First-principles data

* ordered WSe₀.₂₅Te₁.₇₅ (P3m1), uniaxial strain ε = -3% along [11̄00]: revTPSS hole mass (harmonic mean over directions) 0.635 m_e
* Mo₂TlScO₈ (P3̄m1): GLLB-SC hole mass (harmonic mean over directions) 1.608 m_e
* α-quartz SiO₂: PBE+D3(BJ) (remark: doubtful) hole mass (harmonic mean over directions) 3.641 m_e
* LaScNb2O8 (C2): LDA hole mass (harmonic mean over directions) 1.896 m_e